DFT results

r²SCAN predicts that gamma-B has a formation energy of 0.03 eV per atom. Experimentally, B (amorphous) has a formation enthalpy of 0.9 kcal/mol, or 0.039 eV/atom (298 K).
rev-vdW-DF2 predicts that PbSnTe2 (R-3m) has a formation energy of -0.34 eV per atom.